Compound & Case & Theory & Remark & Result \\
\hline
MoCl$_{4}$ + H → MoCl$_{3}$ + HCl reaction with all species adsorbed on Mo(321) & - & harmonic transition-state theory on RPBE//rev-vdW-DF2 & probably too high; only an estimate, as no saddle converged; a reactant or product has no intact minimum & log10(k$_{f}$/s⁻¹) at 200 °C, per site at unit coverages -14.5; log10(k$_{f}$/s⁻¹) at 300 °C, per site at unit coverages -9.4; log10(k$_{f}$/s⁻¹) at 400 °C, per site at unit coverages -5.8 \\
zinc-blende Si$_{0.5}$Ge$_{0.5}$ & interstitial iron, ordered alloy, ground-state structure in each charge state & HSE06 & not checked against measurements & defect relaxation volume for q = 0 2.4 Å³; strain derivative of the formation energy in charge state 0 under tensile biaxial strain in the (001) plane -17 meV/%; strain derivative of the defect formation energy under uniaxial tension along [110], charge state 0 -8 meV/% \\